Calculated properties

[TM] HfZr3Pd2 [P4mm], point defect Pt_{Pd} (next to 8 Zr), 1 in 8 (remark: doubtful: it includes the strain energy of another functional's geometry): substitution energy = -0.72 eV
[r2SCAN] Au6Ag2Ge(0 1 0) [Cmmm], 7.0 Å film: surface energy = 0.99 J/m²